compound, symmetry, case, method, volume [Å³/atom]
Ge3Si, P3m1, -, DFT (r2SCAN), 22.1
C14GeSn, P-4m2, at 8 GPa, PET-OMAD-S (machine-learned potential), 7.3
Be3Cu, C2/m, -, DFT (LDA), 8.4
Mo3Te8W, Imm2, at 4.5 GPa, rev-vdW-DF2, 23.3